Formula, Case, Method, Remark, 0 K thermochemical threshold energy [eV]
"dissociative electron ionisation of an isolated MoF(OH) molecule giving neutral Mo(OH), F⁺ and 2 outgoing electrons", -, PBE0-D3(BJ)//ωB97X-D3(BJ), not checked against measurements, 22.70
reaction SO₂Cl(g) + e⁻ → SOCl⁺(g) + O(g) + 2e⁻, -, B2GP-PLYP-D3(BJ)//ωB97X-D3(BJ), not checked against measurements, 13.05
"dissociative (e,2e) ionization of gas-phase Pt(OH) to OH⁺ and neutral Pt", -, CCSD(T)//ωB97X-D3(BJ), not checked against measurements; a ground state's spin is unsure, 16.00
gas-phase dissociative electron attachment e⁻ + Me2SO2 → CH3SO2⁻ + CH3, parent molecule: dimethyl sulfone, B2GP-PLYP-D3(BJ)//ωB97X-D3(BJ), not checked against measurements, 0.52
the gas-phase dissociative ionization e⁻ + GeH3(NH2) → GeH3 + NH2⁺ + 2 e⁻, -, PBE0-D3(BJ)//ωB97X-D3(BJ), not checked against measurements, 14.53
gas-phase dissociative ionization e⁻ + W(NtBu) → W + NtBu⁺ (rearranged) + 2 e⁻, -, CCSD(T)//ωB97X-D3(BJ), not checked against measurements; some of this molecule's thresholds have a large triples correction; a ground state's spin is unsure, 11.72
the gas-phase dissociative ionization e⁻ + pyridazine → C4H3N2 (SMILES [c]1ccnnc1) + H⁺ + 2 e⁻, -, B2GP-PLYP-D3(BJ)//ωB97X-D3(BJ), this method's mean absolute error is over its lab check's limit, 18.35
dissociative electron capture by gaseous TaClBr₃ to give TaClBr₂ + Br⁻, -, PBE0-D3(BJ)//ωB97X-D3(BJ), not checked against measurements; a ground state's spin is unsure, 0.57
"dissociative electron ionisation of an isolated ZrH₂F molecule giving neutral ZrH₂, F⁺ and 2 outgoing electrons", -, CCSD(T)//ωB97X-D3(BJ), not checked against measurements, 24.33
gas-phase dissociative ionization e⁻ + Si(OH)2(OMe) → Si(OH)2⁺ + OCH3 + 2 e⁻, -, B2GP-PLYP-D3(BJ)//ωB97X-D3(BJ), not checked against measurements, 11.88
the gas-phase dissociative ionization e⁻ + Hnacnac → CH3NC(CH3)CHCCH3⁺ (rearranged) + NHMe + 2 e⁻, "parent molecule: N,N'-dimethyl-2,4-pentanediimine (enamine)", B2GP-PLYP-D3(BJ)//ωB97X-D3(BJ), this method's mean absolute error is over its lab check's limit, 9.46
"dissociative electron ionisation of an isolated SnFI₃ molecule giving neutral SnI₃, F⁺ and 2 outgoing electrons", -, B2GP-PLYP-D3(BJ)//ωB97X-D3(BJ), not checked against measurements, 21.75
dissociative electron attachment to gas-phase CoF(NH₂) producing CoF⁻ and NH₂, -, r2SCAN-D4//ωB97X-D3(BJ), not checked against measurements; an electronic state is unsure, 2.05
gas-phase dissociative electron attachment e⁻ + Se(vinyl)2 → Se(vinyl) + C2H3⁻, -, ωB97M-V//ωB97X-D3(BJ), not checked against measurements, 2.29
reaction SiCl₃(NSi₂H₆)(g) + e⁻ → SiCl₂(NSi₂H₆)⁺(g) + Cl(g) + 2e⁻, -, CCSD(T)//ωB97X-D3(BJ), not checked against measurements, 11.63
O atom elimination from OCH₂CF₃ upon gas-phase electron capture to leave the CF₃CH₂⁻ anion, "parent molecule: 2,2,2-trifluoroethoxyl radical", CCSD(T)//ωB97X-D3(BJ), not checked against measurements, 2.39
electron-impact ion-pair formation from gas-phase W(NO) giving W⁺ + NO⁻, -, PBE0-D3(BJ)//ωB97X-D3(BJ), not checked against measurements; a ground state's spin is unsure, 10.69
gas-phase dissociative electron attachment e⁻ + ZrCp(NMe2)3 → ZrCp(NMe2)2⁻ + NMe2, -, ωB97M-V//ωB97X-D3(BJ), not checked against measurements; a ground state's spin is unsure, 3.55
gas-phase dissociative ionization e⁻ + BMe2(NHtBu) → BMe2 + NHtBu⁺ (rearranged) + 2 e⁻, -, B2GP-PLYP-D3(BJ)//ωB97X-D3(BJ), not checked against measurements, 10.38
the gas-phase ion-pair formation e⁻ + C2HF5 → CF3CHF⁺ + F⁻ + e⁻, parent molecule: pentafluoroethane, r2SCAN-D4//ωB97X-D3(BJ), not checked against measurements, 11.32
dissociative electron capture by gaseous SeO₂(OH)₂ to give SeO(OH)₂ + O⁻, -, ωB97M-V//ωB97X-D3(BJ), not checked against measurements, 0.92
dissociative electron capture by gaseous PdF₄ to give PdF₃ + F⁻, -, r2SCAN-D4//ωB97X-D3(BJ), not checked against measurements, -1.06
the gas-phase dissociative ionization e⁻ + SiCpMe → SiMe + Cp⁺ + 2 e⁻, -, B2GP-PLYP-D3(BJ)//ωB97X-D3(BJ), not checked against measurements, 11.25
the gas-phase dissociative electron attachment e⁻ + InH2(SMe) → InH(SMe) + H⁻, -, B2GP-PLYP-D3(BJ)//ωB97X-D3(BJ), not checked against measurements, 2.36
the gas-phase dissociative ionization e⁻ + PbCl → Pb + Cl⁺ + 2 e⁻, -, CCSD(T)//ωB97X-D3(BJ), not checked against measurements; an atom's spin-orbit lowering may be too small, 16.13
gas-phase ion-pair formation e⁻ + Si(NMe2)3(OH) → Si(NMe2)3⁺ + OH⁻ + e⁻, -, B2GP-PLYP-D3(BJ)//ωB97X-D3(BJ), not checked against measurements, 8.74
gas-phase dissociative ionization e⁻ + SiF(NMe2)3 → Si(NMe2)3⁺ + F + 2 e⁻, -, ωB97M-V//ωB97X-D3(BJ), not checked against measurements, 11.86
gas-phase dissociative ionization e⁻ + Rh(acac)(CO) → Rh(CO) + acac⁺ (rearranged) + 2 e⁻, acac: acetylacetonato, r2SCAN-D4//ωB97X-D3(BJ), not checked against measurements, 12.11
dissociative electron attachment to gas-phase SiH₂(NH₂)₂ producing SiH₂(NH₂)⁻ and NH₂, -, CCSD(T)//ωB97X-D3(BJ), not checked against measurements, 3.57
gas-phase dissociative electron attachment e⁻ + AlH(NEtMe2) → AlH⁻ + NEtMe2, -, PBE0-D3(BJ)//ωB97X-D3(BJ), not checked against measurements, 0.45
gas-phase dissociative ionization e⁻ + AlMe(SH) → Al(SH) + CH3⁺ + 2 e⁻, -, r2SCAN-D4//ωB97X-D3(BJ), not checked against measurements, 12.00
the gas-phase dissociative ionization e⁻ + CoCl2(NMe3) → CoCl2 + NMe3⁺ + 2 e⁻, -, r2SCAN-D4//ωB97X-D3(BJ), not checked against measurements, 8.79